Within r²SCAN+D3(BJ), a ZnMgO2(100) slab (Pmn21, orthorhombic) (film thickness 9.8 Å) is found to have a valence band maximum below the vacuum level of 5.94 eV. a ZnHg2Te3(010) slab (Imm2, orthorhombic) (film thickness 20.6 Å) was studied in DFT (PBEsol), where its calculated smallest valence-to-conduction band gap at the same k-point equals 0.310 eV.